Relaxed structures from a DFT study of COOH adsorbed on Ir(111) precovered with 2.5 Me-amd per nm²

They can include metastable forms and reference structures, such as a clean host or a free molecule. Learned potentials proposed many of the starting structures, and made any amorphous part.

A slab (C17H37Ir150N8O2), relaxed in rev-vdW-DF2 with the first 100 atoms held:
214
Lattice="13.643 0 0 -6.8215 11.8152 0 0 0 30" pbc="T T F"
Ir 1.364 0.788 6
Ir 4.093 0.788 6
Ir 6.821 0.788 6
Ir 9.55 0.788 6
Ir 12.279 0.788 6
Ir 0 3.151 6
Ir 2.729 3.151 6
Ir 5.457 3.151 6
Ir 8.186 3.151 6
Ir 10.914 3.151 6
Ir -1.364 5.514 6
Ir 1.364 5.514 6
Ir 4.093 5.514 6
Ir 6.822 5.514 6
Ir 9.55 5.514 6
Ir -2.729 7.877 6
Ir 0 7.877 6
Ir 2.729 7.877 6
Ir 5.457 7.877 6
Ir 8.186 7.877 6
Ir -4.093 10.24 6
Ir -1.364 10.24 6
Ir 1.364 10.24 6
Ir 4.093 10.24 6
Ir 6.822 10.24 6
Ir 0 0 8.228
Ir 2.729 0 8.228
Ir 5.457 0 8.228
Ir 8.186 0 8.228
Ir 10.914 0 8.228
Ir -1.364 2.363 8.228
Ir 1.364 2.363 8.228
Ir 4.093 2.363 8.228
Ir 6.822 2.363 8.228
Ir 9.55 2.363 8.228
Ir -2.729 4.726 8.228
Ir 0 4.726 8.228
Ir 2.729 4.726 8.228
Ir 5.457 4.726 8.228
Ir 8.186 4.726 8.228
Ir -4.093 7.089 8.228
Ir -1.364 7.089 8.228
Ir 1.364 7.089 8.228
Ir 4.093 7.089 8.228
Ir 6.821 7.089 8.228
Ir -5.457 9.452 8.228
Ir -2.729 9.452 8.228
Ir 0 9.452 8.228
Ir 2.729 9.452 8.228
Ir 5.457 9.452 8.228
Ir 0 1.575 10.456
Ir 2.729 1.575 10.456
Ir 5.457 1.575 10.456
Ir 8.186 1.575 10.456
Ir 10.914 1.575 10.456
Ir -1.364 3.938 10.456
Ir 1.364 3.938 10.456
Ir 4.093 3.938 10.456
Ir 6.822 3.938 10.456
Ir 9.55 3.938 10.456
Ir -2.729 6.301 10.456
Ir 0 6.301 10.456
Ir 2.729 6.301 10.456
Ir 5.457 6.301 10.456
Ir 8.186 6.301 10.456
Ir -4.093 8.665 10.456
Ir -1.364 8.665 10.456
Ir 1.364 8.665 10.456
Ir 4.093 8.665 10.456
Ir 6.821 8.665 10.456
Ir -5.457 11.027 10.456
Ir -2.729 11.027 10.456
Ir 0 11.027 10.456
Ir 2.729 11.027 10.456
Ir 5.457 11.027 10.456
Ir 1.364 0.788 12.684
Ir 4.093 0.788 12.684
Ir 6.821 0.788 12.684
Ir 9.55 0.788 12.684
Ir 12.279 0.788 12.684
Ir 0 3.151 12.684
Ir 2.729 3.151 12.684
Ir 5.457 3.151 12.684
Ir 8.186 3.151 12.684
Ir 10.914 3.151 12.684
Ir -1.364 5.514 12.684
Ir 1.364 5.514 12.684
Ir 4.093 5.514 12.684
Ir 6.822 5.514 12.684
Ir 9.55 5.514 12.684
Ir -2.729 7.877 12.684
Ir 0 7.877 12.684
Ir 2.729 7.877 12.684
Ir 5.457 7.877 12.684
Ir 8.186 7.877 12.684
Ir -4.093 10.24 12.684
Ir -1.364 10.24 12.684
Ir 1.364 10.24 12.684
Ir 4.093 10.24 12.684
Ir 6.822 10.24 12.684
Ir 2.73 0.019 14.908
Ir 10.915 0.002 14.909
Ir 9.57 2.349 14.905
Ir 1.374 2.357 14.916
Ir 4.087 2.363 14.912
Ir 6.823 2.365 14.877
Ir 12.264 2.366 14.929
Ir -2.724 4.717 14.891
Ir -0.003 4.718 14.879
Ir 2.743 4.716 14.917
Ir 5.444 4.717 14.916
Ir 8.186 4.746 14.917
Ir -1.371 7.078 14.896
Ir 1.364 7.108 14.903
Ir 4.098 7.094 14.879
Ir 6.842 7.077 14.914
Ir -5.439 9.444 14.913
Ir -2.741 9.443 14.912
Ir 2.715 9.444 14.912
Ir -0.001 9.454 14.906
Ir 5.458 9.476 14.913
Ir -1.351 11.805 14.912
Ir 1.351 11.804 14.908
Ir 6.803 11.813 14.921
Ir -4.082 7.082 14.95
Ir 9.516 3.919 17.044
Ir 0.03 6.319 17.042
Ir -1.374 8.65 17.047
Ir 2.726 11.022 17.042
Ir 0.014 1.602 17.064
Ir 5.481 1.576 17.054
Ir 8.17 1.587 17.054
Ir 6.817 3.917 17.063
Ir 1.343 3.966 17.055
Ir -2.703 6.288 17.11
Ir 2.74 6.313 17.054
Ir 5.446 6.317 17.061
Ir 4.096 8.651 17.068
Ir 6.791 8.665 17.052
Ir -5.45 11.03 17.052
Ir -2.73 11.036 17.054
Ir 2.72 1.589 17.193
Ir 10.911 1.562 17.192
Ir 4.075 3.942 17.206
Ir -1.364 3.965 17.214
Ir 8.173 6.308 17.203
Ir -4.106 8.671 17.193
Ir 1.361 8.678 17.198
Ir 0.001 11.034 17.192
Ir 5.465 11.03 17.189
C -1.585 4.672 19.045
N 10.871 1.295 19.244
N -4.091 8.451 19.24
N 1.207 8.827 19.25
N 5.355 11.167 19.244
N 2.736 1.758 19.251
N 3.894 3.795 19.261
O -2.279 5.706 19.27
N 8.349 6.442 19.257
N 0.092 10.887 19.251
H 6.303 1.065 19.423
H 7.209 4.695 19.413
H 5.04 5.534 19.447
H 2.494 7.2 19.431
H -3.087 10.277 19.405
H -4.957 11.68 19.39
H 9.931 3.146 19.453
H 6.868 9.741 19.46
H -0.504 3.341 19.763
C 11.39 0.233 19.873
C 3.219 2.828 19.894
C 9.052 7.389 19.886
C 0.567 9.81 19.891
C 6.349 0.16 20.047
C 2.004 0.756 20.021
C 10.03 2.206 20.015
C 1.74 7.72 20.039
C -3.247 9.366 20.002
C 6.012 10.127 20.034
H 9.006 1.804 20.138
O -1.013 4.098 20.132
C 4.406 4.895 20.076
C 7.821 5.339 20.06
H -2.251 8.919 20.19
H 5.336 9.27 20.221
H 0.99 1.105 20.301
H 0.954 6.983 20.294
H -1.506 11.755 20.378
H 8.633 4.715 20.472
H 3.593 5.528 20.472
H 2.551 0.449 20.929
H 6.969 0.39 20.93
H 5.013 4.525 20.921
H 7.186 5.703 20.885
H 10.465 2.443 20.999
H 2.234 8.07 20.962
H -3.704 9.658 20.963
H 6.391 10.516 20.994
C 11.039 0.006 21.329
C 2.983 2.974 21.383
C 9.331 7.274 21.368
C 0.359 9.684 21.387
H 10.002 0.306 21.519
H -3.235 7.394 21.549
H 2.763 4.018 21.637
H 4.315 10.764 21.596
H 2.141 2.368 21.725
H 0.174 8.639 21.662
H -0.5 10.275 21.721
H 9.037 6.306 21.774
H 8.803 8.059 21.934
H 1.244 10.025 21.95
H 11.683 0.591 22.007
H 3.874 2.676 21.96

A slab (C17H37Ir150N8O2), relaxed in rev-vdW-DF2 with the first 100 atoms held:
214
Lattice="13.643 0 0 -6.8215 11.8152 0 0 0 30" pbc="T T F"
Ir 1.364 0.788 6
Ir 4.093 0.788 6
Ir 6.821 0.788 6
Ir 9.55 0.788 6
Ir 12.279 0.788 6
Ir 0 3.151 6
Ir 2.729 3.151 6
Ir 5.457 3.151 6
Ir 8.186 3.151 6
Ir 10.914 3.151 6
Ir -1.364 5.514 6
Ir 1.364 5.514 6
Ir 4.093 5.514 6
Ir 6.822 5.514 6
Ir 9.55 5.514 6
Ir -2.729 7.877 6
Ir 0 7.877 6
Ir 2.729 7.877 6
Ir 5.457 7.877 6
Ir 8.186 7.877 6
Ir -4.093 10.24 6
Ir -1.364 10.24 6
Ir 1.364 10.24 6
Ir 4.093 10.24 6
Ir 6.822 10.24 6
Ir 0 0 8.228
Ir 2.729 0 8.228
Ir 5.457 0 8.228
Ir 8.186 0 8.228
Ir 10.914 0 8.228
Ir -1.364 2.363 8.228
Ir 1.364 2.363 8.228
Ir 4.093 2.363 8.228
Ir 6.822 2.363 8.228
Ir 9.55 2.363 8.228
Ir -2.729 4.726 8.228
Ir 0 4.726 8.228
Ir 2.729 4.726 8.228
Ir 5.457 4.726 8.228
Ir 8.186 4.726 8.228
Ir -4.093 7.089 8.228
Ir -1.364 7.089 8.228
Ir 1.364 7.089 8.228
Ir 4.093 7.089 8.228
Ir 6.821 7.089 8.228
Ir -5.457 9.452 8.228
Ir -2.729 9.452 8.228
Ir 0 9.452 8.228
Ir 2.729 9.452 8.228
Ir 5.457 9.452 8.228
Ir 0 1.575 10.456
Ir 2.729 1.575 10.456
Ir 5.457 1.575 10.456
Ir 8.186 1.575 10.456
Ir 10.914 1.575 10.456
Ir -1.364 3.938 10.456
Ir 1.364 3.938 10.456
Ir 4.093 3.938 10.456
Ir 6.822 3.938 10.456
Ir 9.55 3.938 10.456
Ir -2.729 6.301 10.456
Ir 0 6.301 10.456
Ir 2.729 6.301 10.456
Ir 5.457 6.301 10.456
Ir 8.186 6.301 10.456
Ir -4.093 8.665 10.456
Ir -1.364 8.665 10.456
Ir 1.364 8.665 10.456
Ir 4.093 8.665 10.456
Ir 6.821 8.665 10.456
Ir -5.457 11.027 10.456
Ir -2.729 11.027 10.456
Ir 0 11.027 10.456
Ir 2.729 11.027 10.456
Ir 5.457 11.027 10.456
Ir 1.364 0.788 12.684
Ir 4.093 0.788 12.684
Ir 6.821 0.788 12.684
Ir 9.55 0.788 12.684
Ir 12.279 0.788 12.684
Ir 0 3.151 12.684
Ir 2.729 3.151 12.684
Ir 5.457 3.151 12.684
Ir 8.186 3.151 12.684
Ir 10.914 3.151 12.684
Ir -1.364 5.514 12.684
Ir 1.364 5.514 12.684
Ir 4.093 5.514 12.684
Ir 6.822 5.514 12.684
Ir 9.55 5.514 12.684
Ir -2.729 7.877 12.684
Ir 0 7.877 12.684
Ir 2.729 7.877 12.684
Ir 5.457 7.877 12.684
Ir 8.186 7.877 12.684
Ir -4.093 10.24 12.684
Ir -1.364 10.24 12.684
Ir 1.364 10.24 12.684
Ir 4.093 10.24 12.684
Ir 6.822 10.24 12.684
Ir 0.007 0.02 14.902
Ir 2.732 0.015 14.888
Ir 5.459 0.007 14.899
Ir 6.803 2.348 14.921
Ir -1.358 2.359 14.914
Ir 1.358 2.353 14.924
Ir 4.085 2.365 14.883
Ir 9.55 2.36 14.882
Ir -2.712 4.709 14.921
Ir -0.007 4.709 14.903
Ir 2.726 4.746 14.909
Ir 5.461 4.732 14.88
Ir 8.194 4.745 14.915
Ir -1.363 7.087 14.872
Ir 1.371 7.089 14.906
Ir 6.839 7.083 14.909
Ir 9.547 7.085 14.905
Ir -5.439 9.447 14.91
Ir -2.745 9.442 14.906
Ir 0.015 9.442 14.916
Ir 5.445 9.442 14.903
Ir 1.381 11.799 14.917
Ir 4.081 11.802 14.904
Ir 4.075 7.108 14.952
Ir 2.714 9.442 14.966
Ir 4.12 3.973 17.039
Ir -2.706 6.293 17.049
Ir -0.039 6.281 17.04
Ir 6.82 8.69 17.043
Ir -2.715 11.004 17.044
Ir 5.489 11.047 17.035
Ir 8.188 1.591 17.064
Ir 10.881 1.575 17.058
Ir 6.824 3.931 17.066
Ir 9.548 3.917 17.069
Ir 1.384 3.954 17.052
Ir 5.47 6.286 17.054
Ir -1.383 8.649 17.053
Ir -5.447 11.029 17.052
Ir -0.016 11.028 17.058
Ir 0.006 1.581 17.198
Ir 2.763 1.578 17.184
Ir 5.471 1.578 17.151
Ir -1.361 3.931 17.199
Ir 2.723 6.3 17.192
Ir 8.177 6.305 17.197
Ir 1.311 8.631 17.191
Ir -4.103 8.661 17.204
Ir 4.141 8.712 17.192
Ir 2.742 11.04 17.198
C 3.469 1.694 19.034
N 2.506 6.378 19.238
N 1.222 8.335 19.233
N 4.218 8.985 19.24
O 4.714 1.623 19.253
N -0.176 1.661 19.276
N -1.204 3.767 19.269
N 8.291 6.447 19.252
N -4.22 8.5 19.257
N 2.928 10.942 19.252
H 6.949 4.849 19.43
H 5.171 7.135 19.43
H -3.547 10.475 19.425
H 8.308 0.63 19.465
H 3.931 4.865 19.48
H -1.569 5.816 19.462
H 0.309 10.204 19.46
H -6.022 11.637 19.492
H 1.762 1.965 19.767
C -0.839 2.658 19.906
C 1.707 7.254 19.856
C 8.927 7.433 19.896
C 3.686 10.035 19.88
H 5.899 11.583 19.894
C 9.152 0.211 20.032
C -0.009 0.386 19.981
C 3.074 5.286 20.026
C 7.693 5.375 20.047
C 5.062 8.069 20.002
C 0.386 9.25 20.001
O 2.689 1.879 20.116
C -1.706 4.897 20.053
H 6.081 8.481 20.144
H -0.646 8.859 20.102
C -3.696 9.598 20.07
H 9.869 1.038 20.197
H 2.348 4.465 20.169
H 10.854 4.794 20.253
H 8.443 4.62 20.352
H -2.715 9.353 20.515
H 7.178 5.762 20.943
H -4.395 9.883 20.876
H 0.259 0.517 21.042
H -1.161 5.017 21.003
H 3.433 5.63 21.011
H 4.627 7.819 20.984
H 0.798 9.453 21.004
H 1.939 11.676 21.001
C 1.309 6.991 21.294
C -1.175 2.485 21.373
C 9.098 7.337 21.398
C 3.976 10.203 21.359
H 12.051 1.484 21.546
H 1.307 5.916 21.504
H 0.302 7.374 21.494
H 5.005 9.901 21.589
H 11.723 3.212 21.706
H 9.171 6.292 21.718
H -3.635 7.854 21.721
H 3.856 11.242 21.677
H 8.248 7.793 21.933
H -0.283 2.584 22.014
H 1.998 7.468 22.012
H 3.303 9.585 21.975

A slab (C17H37Ir150N8O2), relaxed in rev-vdW-DF2 with the first 100 atoms held:
214
Lattice="13.643 0 0 -6.8215 11.8152 0 0 0 30" pbc="T T F"
Ir 1.364 0.788 6
Ir 4.093 0.788 6
Ir 6.821 0.788 6
Ir 9.55 0.788 6
Ir 12.279 0.788 6
Ir 0 3.151 6
Ir 2.729 3.151 6
Ir 5.457 3.151 6
Ir 8.186 3.151 6
Ir 10.914 3.151 6
Ir -1.364 5.514 6
Ir 1.364 5.514 6
Ir 4.093 5.514 6
Ir 6.822 5.514 6
Ir 9.55 5.514 6
Ir -2.729 7.877 6
Ir 0 7.877 6
Ir 2.729 7.877 6
Ir 5.457 7.877 6
Ir 8.186 7.877 6
Ir -4.093 10.24 6
Ir -1.364 10.24 6
Ir 1.364 10.24 6
Ir 4.093 10.24 6
Ir 6.822 10.24 6
Ir 0 0 8.228
Ir 2.729 0 8.228
Ir 5.457 0 8.228
Ir 8.186 0 8.228
Ir 10.914 0 8.228
Ir -1.364 2.363 8.228
Ir 1.364 2.363 8.228
Ir 4.093 2.363 8.228
Ir 6.822 2.363 8.228
Ir 9.55 2.363 8.228
Ir -2.729 4.726 8.228
Ir 0 4.726 8.228
Ir 2.729 4.726 8.228
Ir 5.457 4.726 8.228
Ir 8.186 4.726 8.228
Ir -4.093 7.089 8.228
Ir -1.364 7.089 8.228
Ir 1.364 7.089 8.228
Ir 4.093 7.089 8.228
Ir 6.821 7.089 8.228
Ir -5.457 9.452 8.228
Ir -2.729 9.452 8.228
Ir 0 9.452 8.228
Ir 2.729 9.452 8.228
Ir 5.457 9.452 8.228
Ir 0 1.575 10.456
Ir 2.729 1.575 10.456
Ir 5.457 1.575 10.456
Ir 8.186 1.575 10.456
Ir 10.914 1.575 10.456
Ir -1.364 3.938 10.456
Ir 1.364 3.938 10.456
Ir 4.093 3.938 10.456
Ir 6.822 3.938 10.456
Ir 9.55 3.938 10.456
Ir -2.729 6.301 10.456
Ir 0 6.301 10.456
Ir 2.729 6.301 10.456
Ir 5.457 6.301 10.456
Ir 8.186 6.301 10.456
Ir -4.093 8.665 10.456
Ir -1.364 8.665 10.456
Ir 1.364 8.665 10.456
Ir 4.093 8.665 10.456
Ir 6.821 8.665 10.456
Ir -5.457 11.027 10.456
Ir -2.729 11.027 10.456
Ir 0 11.027 10.456
Ir 2.729 11.027 10.456
Ir 5.457 11.027 10.456
Ir 1.364 0.788 12.684
Ir 4.093 0.788 12.684
Ir 6.821 0.788 12.684
Ir 9.55 0.788 12.684
Ir 12.279 0.788 12.684
Ir 0 3.151 12.684
Ir 2.729 3.151 12.684
Ir 5.457 3.151 12.684
Ir 8.186 3.151 12.684
Ir 10.914 3.151 12.684
Ir -1.364 5.514 12.684
Ir 1.364 5.514 12.684
Ir 4.093 5.514 12.684
Ir 6.822 5.514 12.684
Ir 9.55 5.514 12.684
Ir -2.729 7.877 12.684
Ir 0 7.877 12.684
Ir 2.729 7.877 12.684
Ir 5.457 7.877 12.684
Ir 8.186 7.877 12.684
Ir -4.093 10.24 12.684
Ir -1.364 10.24 12.684
Ir 1.364 10.24 12.684
Ir 4.093 10.24 12.684
Ir 6.822 10.24 12.684
Ir 8.188 0.021 14.902
Ir 10.923 0.003 14.881
Ir -1.364 2.378 14.894
Ir 1.364 2.36 14.88
Ir 4.093 2.358 14.877
Ir 6.827 2.362 14.905
Ir 9.54 2.359 14.911
Ir -2.72 4.726 14.892
Ir -0.013 4.722 14.9
Ir 2.728 4.745 14.924
Ir 5.467 4.712 14.913
Ir 8.177 4.713 14.915
Ir -4.089 7.103 14.916
Ir -1.363 7.111 14.912
Ir 1.381 7.08 14.919
Ir 4.089 7.083 14.906
Ir 6.825 7.084 14.875
Ir -0.014 9.444 14.902
Ir 2.745 9.442 14.907
Ir 5.444 9.441 14.915
Ir -5.454 9.453 14.916
Ir -6.8 11.801 14.922
Ir -1.377 11.804 14.904
Ir -2.744 9.443 14.966
Ir -4.092 11.787 14.956
Ir 5.437 1.586 17.045
Ir 5.48 6.29 17.047
Ir 1.354 8.689 17.048
Ir 0.044 11.052 17.04
Ir -0.001 1.587 17.06
Ir 2.722 1.608 17.063
Ir 10.926 1.563 17.055
Ir 1.358 3.916 17.066
Ir 4.084 3.919 17.067
Ir 9.584 3.963 17.056
Ir -2.719 6.286 17.057
Ir -0.014 6.292 17.051
Ir 8.171 6.297 17.056
Ir 6.788 8.626 17.052
Ir 2.741 11.031 17.053
Ir 5.447 11.038 17.058
Ir 8.204 1.591 17.194
Ir 6.829 3.933 17.192
Ir 2.715 6.298 17.192
Ir -4.142 8.642 17.196
Ir -1.341 8.685 17.189
Ir 4.075 8.657 17.202
Ir -5.471 11.021 17.197
Ir -2.671 11.056 17.188
Ir -1.37 3.941 17.3
N 8.127 1.757 19.246
H 12.12 2.04 19.235
N 6.934 3.775 19.244
N 2.803 6.439 19.242
N 3.998 8.452 19.25
N -4.392 8.712 19.235
N -1.26 8.937 19.229
N -5.459 10.8 19.249
N -2.342 11.014 19.229
C -1.49 3.942 19.337
H 9.428 0.123 19.37
H 1.351 4.941 19.431
H 6.102 5.689 19.4
H -3.186 7.003 19.446
H 3.313 0.92 19.453
H 0.839 0.998 19.474
H -0.61 6.963 19.505
H 4.715 10.401 19.453
C -1.62 10.069 19.845
C 7.503 2.749 19.891
C 3.493 7.387 19.886
C -5.041 9.691 19.875
C 0.776 0.062 20.047
C 4.116 0.393 19.988
C 8.837 0.757 20.047
O -1.538 2.718 19.961
C 6.291 4.816 20.043
O -1.528 4.932 20.048
C 2.15 5.395 20.035
C -3.968 7.541 20
C -0.516 7.94 19.997
H 0.561 8.198 20.049
C 4.662 9.478 20.049
H 4.965 1.101 20.067
H 8.838 6.83 20.143
H 2.855 4.585 20.302
H 5.699 9.185 20.295
H 6.528 11.698 20.261
H 5.313 4.476 20.435
H 8.138 0.091 20.586
H 9.534 1.228 20.761
H 6.927 5.145 20.883
H 1.682 5.798 20.947
H 3.749 0.144 20.998
H 1.312 0.217 20.997
H -3.548 7.813 20.982
H -0.92 7.818 21.015
H 4.112 9.701 20.979
C -1.156 10.292 21.27
C 7.441 2.724 21.403
C 3.732 7.247 21.375
C -5.327 9.517 21.353
H -0.151 9.875 21.409
H -1.113 11.358 21.514
H 4.719 7.641 21.645
H 8.049 8.475 21.569
H 3.693 6.197 21.682
H 7.488 10.152 21.682
H 7.565 1.711 21.795
H 6.48 3.11 21.763
H 8.24 3.35 21.835
H 2.98 7.798 21.964
H -4.447 9.765 21.97
H -1.819 9.802 22.002

A slab (C17H37Ir150N8O2), relaxed in rev-vdW-DF2 with the first 100 atoms held:
214
Lattice="13.643 0 0 -6.8215 11.8152 0 0 0 30" pbc="T T F"
Ir 1.364 0.788 6
Ir 4.093 0.788 6
Ir 6.821 0.788 6
Ir 9.55 0.788 6
Ir 12.279 0.788 6
Ir 0 3.151 6
Ir 2.729 3.151 6
Ir 5.457 3.151 6
Ir 8.186 3.151 6
Ir 10.914 3.151 6
Ir -1.364 5.514 6
Ir 1.364 5.514 6
Ir 4.093 5.514 6
Ir 6.822 5.514 6
Ir 9.55 5.514 6
Ir -2.729 7.877 6
Ir 0 7.877 6
Ir 2.729 7.877 6
Ir 5.457 7.877 6
Ir 8.186 7.877 6
Ir -4.093 10.24 6
Ir -1.364 10.24 6
Ir 1.364 10.24 6
Ir 4.093 10.24 6
Ir 6.822 10.24 6
Ir 0 0 8.228
Ir 2.729 0 8.228
Ir 5.457 0 8.228
Ir 8.186 0 8.228
Ir 10.914 0 8.228
Ir -1.364 2.363 8.228
Ir 1.364 2.363 8.228
Ir 4.093 2.363 8.228
Ir 6.822 2.363 8.228
Ir 9.55 2.363 8.228
Ir -2.729 4.726 8.228
Ir 0 4.726 8.228
Ir 2.729 4.726 8.228
Ir 5.457 4.726 8.228
Ir 8.186 4.726 8.228
Ir -4.093 7.089 8.228
Ir -1.364 7.089 8.228
Ir 1.364 7.089 8.228
Ir 4.093 7.089 8.228
Ir 6.821 7.089 8.228
Ir -5.457 9.452 8.228
Ir -2.729 9.452 8.228
Ir 0 9.452 8.228
Ir 2.729 9.452 8.228
Ir 5.457 9.452 8.228
Ir 0 1.575 10.456
Ir 2.729 1.575 10.456
Ir 5.457 1.575 10.456
Ir 8.186 1.575 10.456
Ir 10.914 1.575 10.456
Ir -1.364 3.938 10.456
Ir 1.364 3.938 10.456
Ir 4.093 3.938 10.456
Ir 6.822 3.938 10.456
Ir 9.55 3.938 10.456
Ir -2.729 6.301 10.456
Ir 0 6.301 10.456
Ir 2.729 6.301 10.456
Ir 5.457 6.301 10.456
Ir 8.186 6.301 10.456
Ir -4.093 8.665 10.456
Ir -1.364 8.665 10.456
Ir 1.364 8.665 10.456
Ir 4.093 8.665 10.456
Ir 6.821 8.665 10.456
Ir -5.457 11.027 10.456
Ir -2.729 11.027 10.456
Ir 0 11.027 10.456
Ir 2.729 11.027 10.456
Ir 5.457 11.027 10.456
Ir 1.364 0.788 12.684
Ir 4.093 0.788 12.684
Ir 6.821 0.788 12.684
Ir 9.55 0.788 12.684
Ir 12.279 0.788 12.684
Ir 0 3.151 12.684
Ir 2.729 3.151 12.684
Ir 5.457 3.151 12.684
Ir 8.186 3.151 12.684
Ir 10.914 3.151 12.684
Ir -1.364 5.514 12.684
Ir 1.364 5.514 12.684
Ir 4.093 5.514 12.684
Ir 6.822 5.514 12.684
Ir 9.55 5.514 12.684
Ir -2.729 7.877 12.684
Ir 0 7.877 12.684
Ir 2.729 7.877 12.684
Ir 5.457 7.877 12.684
Ir 8.186 7.877 12.684
Ir -4.093 10.24 12.684
Ir -1.364 10.24 12.684
Ir 1.364 10.24 12.684
Ir 4.093 10.24 12.684
Ir 6.822 10.24 12.684
Ir 2.729 0.02 14.919
Ir 10.922 -0.001 14.888
Ir -1.364 2.383 14.911
Ir 1.379 2.353 14.92
Ir 4.087 2.358 14.905
Ir 6.823 2.359 14.873
Ir 9.554 2.378 14.916
Ir -0.015 4.715 14.904
Ir 2.743 4.718 14.908
Ir 5.44 4.715 14.908
Ir 8.188 4.727 14.913
Ir -1.376 7.077 14.905
Ir 1.366 7.109 14.903
Ir 4.098 7.112 14.919
Ir 6.842 7.075 14.918
Ir -2.727 9.447 14.875
Ir 0.005 9.45 14.904
Ir 2.727 9.442 14.934
Ir -5.451 9.45 14.872
Ir 5.458 9.459 14.884
Ir -1.354 11.8 14.913
Ir 1.354 11.802 14.902
Ir 6.808 11.81 14.9
Ir 10.898 4.715 14.966
Ir 9.554 7.059 14.956
Ir 5.477 1.565 17.046
Ir 6.782 3.902 17.048
Ir 0.04 6.32 17.043
Ir -1.388 8.672 17.044
Ir 6.851 8.663 17.041
Ir 2.734 11.08 17.042
Ir -0.015 1.56 17.055
Ir 8.164 1.569 17.052
Ir 10.919 1.562 17.062
Ir 1.347 3.958 17.053
Ir 2.73 6.291 17.057
Ir 5.454 6.301 17.056
Ir -4.094 8.698 17.063
Ir 4.112 8.651 17.121
Ir -5.455 11.006 17.061
Ir -2.739 11.008 17.067
Ir 2.716 1.569 17.19
Ir -1.347 3.949 17.188
Ir 4.073 3.93 17.2
Ir 9.494 3.915 17.195
Ir -2.673 6.322 17.192
Ir 8.171 6.292 17.188
Ir 1.365 8.676 17.188
Ir 0 11.024 17.189
Ir 5.454 11.025 17.247
C 5.086 10.377 19.066
N 2.806 1.714 19.245
N 3.995 3.731 19.25
N 9.214 3.995 19.238
N -1.308 4.157 19.236
N 8.166 6.091 19.244
N -2.346 6.257 19.238
N 1.263 8.818 19.238
O 4.472 9.275 19.248
N 0.105 10.855 19.245
H 1.344 0.229 19.442
H 6.201 0.991 19.433
H 10.366 2.26 19.445
H 2.617 7.235 19.398
H 7.646 8.105 19.445
H -0.729 2.161 19.483
H 4.687 5.688 19.452
H -3.489 7.992 19.458
C 3.497 2.663 19.885
C 8.568 4.981 19.874
C -1.663 5.287 19.859
C 0.611 9.792 19.883
C 6.281 0.077 20.042
C 2.159 0.667 20.036
C 9.602 2.816 20.007
C -0.623 3.123 20.008
C 4.648 4.764 20.047
C 7.568 7.173 20.026
C -2.707 7.448 20.004
C 1.873 7.747 20.025
H 8.745 2.127 20.148
H 0.461 3.332 20.092
H -1.85 8.141 20.108
H 6.492 7.002 20.214
O 5.464 11.034 20.19
H 5.69 4.484 20.289
H 1.126 6.989 20.328
H -1.57 11.599 20.33
H -3.961 11.661 20.278
H 2.399 8.134 20.912
H 5.165 10.481 20.947
H 6.858 0.324 20.95
H 1.719 1.064 20.966
H -1.056 3.003 21.015
H 10.025 3.079 20.991
H 4.098 4.981 20.98
H -3.099 7.194 21.004
H 8.089 7.332 20.985
C 8.268 4.807 21.35
C -1.237 5.476 21.302
C 3.75 2.519 21.373
C 0.418 9.687 21.383
H -0.245 5.036 21.465
H 4.736 2.921 21.635
H 7.963 3.773 21.557
H -1.18 6.536 21.567
H 3.724 1.468 21.675
H 7.461 5.467 21.678
H 0.458 8.645 21.716
H -0.555 10.097 21.679
H 1.196 10.245 21.929
H 2.999 3.062 21.973
H -1.934 4.989 22.005
H 9.154 5.02 21.973
